HSE06 run on Cu2Al5, (101) film, about 8 Å thick, with Co for the outermost Cu finished: electron spin polarization in an energy window around EF = 4.11 %
SOGGA11 run on BaYCo4P4 (P4/mmm), neutral Y vacancy, 40-atom cell finished: electron spin polarization in an energy window around EF = 9.61 %, M_tot per cell = 5.013 μB, largest on-site spin moment = 0.332 μB
TM run on tetragonal Fe₄TaHf₃ (P4/mmm, #123), V_Hf× (site 2 of 2), simulation box of 32 atoms (remark: doubtful: the cells may be in different spin or electronic states, so their differences needn't come from the stated change) finished: electron spin polarization in an energy window around EF = 1.98 %, M_tot per cell = 0.267 μB
r2SCAN run on orthorhombic Ni₅Fe(010) slab (Cmmm, #65), 15.6-Å-thick slab (remark: doubtful) finished: electron spin polarization in an energy window around EF = -57.97 %